DFT results

gaseous AlH, name: aluminium monohydride
functional: r²SCAN-D4//ωB97X-D3(BJ)
remark: not checked against measurements
vertical electron affinity: 0.40 eV

gaseous RuO3F, name: fluorotrioxoruthenium
functional: B2GP-PLYP-D3(BJ)//ωB97X-D3(BJ)
remark: not checked against measurements
vertical electron affinity: 2.89 eV
adiabatic electron affinity: 3.49 eV

gaseous CF3NO, name: trifluoronitrosomethane
functional: CCSD(T)//ωB97X-D3(BJ)
remark: not checked against measurements
vertical electron affinity: 0.69 eV
anion vertical detachment energy: 2.34 eV

gaseous RuI(CO)4, name: tetracarbonyliodoruthenium
functional: ωB97M-V//ωB97X-D3(BJ)
remark: not checked against measurements; probably a little low, as the bonds to iodine come out too short
vertical electron affinity: 2.22 eV
anion vertical detachment energy: 3.24 eV

gaseous IrHF, name: fluorohydridoiridium
functional: PBE0-D3(BJ)//ωB97X-D3(BJ)
remark: not checked against measurements; a ground state's spin is unsure; not a one-electron transition, so may not be a spectrum's first strong band
vertical electron affinity: 1.57 eV

gaseous Ta(OEt), name: ethoxotantalum
functional: B2GP-PLYP-D3(BJ)//ωB97X-D3(BJ)
remark: not checked against measurements; spin-contaminated; an electronic state is unsure
vertical electron affinity: 0.24 eV

gaseous SnOI, name: iodooxotin
functional: CCSD(T)//ωB97X-D3(BJ)
remark: not checked against measurements; probably a little low, as the bonds to iodine come out too short
vertical electron affinity: 3.05 eV
anion vertical detachment energy: 3.64 eV

gaseous WOS2, name: oxodisulfidotungsten
functional: B2GP-PLYP-D3(BJ)//ωB97X-D3(BJ)
remark: not checked against measurements
vertical electron affinity: 3.13 eV
adiabatic electron affinity: 3.41 eV
anion vertical detachment energy: 4.13 eV

gaseous HfOI, name: iodooxohafnium
functional: CCSD(T)//ωB97X-D3(BJ)
remark: not checked against measurements; probably a little low, as the bonds to iodine come out too short
vertical electron affinity: 2.04 eV
anion vertical detachment energy: 2.21 eV

gaseous Mo(iPr)Cl5, name: pentachloro(isopropyl)molybdenum
functional: B2GP-PLYP-D3(BJ)//ωB97X-D3(BJ)
remark: not checked against measurements; spin-contaminated
vertical electron affinity: 3.36 eV

gaseous RuH(CO), name: carbonylhydridoruthenium
functional: ωB97M-V//ωB97X-D3(BJ)
remark: not checked against measurements; spin-contaminated
vertical electron affinity: 0.65 eV

gaseous CoI(CO)3, name: tricarbonyliodocobalt
functional: ωB97M-V//ωB97X-D3(BJ)
remark: not checked against measurements; the double hybrid and the other functionals disagree; a ground state's spin is unsure; probably a little low, as the bonds to iodine come out too short
vertical electron affinity: 1.40 eV

gaseous MnBr2, name: manganese dibromide
functional: B2GP-PLYP-D3(BJ)//ωB97X-D3(BJ)
remark: not checked against measurements; spin-contaminated
vertical electron affinity: 1.33 eV
adiabatic electron affinity: 1.36 eV
anion vertical detachment energy: 1.37 eV

gaseous SnI4, name: tin tetraiodide
functional: r²SCAN-D4//ωB97X-D3(BJ)
remark: not checked against measurements; probably a little low, as the bonds to iodine come out too short
vertical electron affinity: 1.90 eV
anion vertical detachment energy: 2.99 eV

gaseous IrO2I2, name: diiododioxoiridium
functional: PBE0-D3(BJ)//ωB97X-D3(BJ)
remark: not checked against measurements; probably a little low, as the bonds to iodine come out too short
vertical electron affinity: 2.97 eV
anion vertical detachment energy: 4.41 eV

gaseous RhClBr2, name: dibromochlororhodium
functional: CCSD(T)//ωB97X-D3(BJ)
remark: not checked against measurements; a ground state's spin is unsure; spin-contaminated
vertical electron affinity: 2.93 eV